Compound & Space group & Method & Result \\
\hline
HfZr$_{2}$Al & P4/mmm & r2SCAN & Fermi-level density of states 0.72 per eV per atom \\
Sc$_{4}$Ni$_{2}$PdZn & R$\bar{3}$m & r2SCAN & wavelength of the dip in R(λ) 420 nm; dip reflectance 35 % \\
RhPtZn3Sn2 & P63/mmc & r2SCAN & mean Rh Bader volume 18.8 Å3; mean Pt Bader volume 24.0 Å3; mean Zn Bader volume 13.6 Å3; mean Sn Bader volume 20.4 Å3 \\
Rh$_{4}$AsP & P4/mmm & r2SCAN & shear modulus μ 82.5 GPa; E 221 GPa; transverse contraction ratio 0.34; volumetric mass density 9.78 g cm⁻³; bulk modulus B 226 GPa; universal anisotropic index 1.6 \\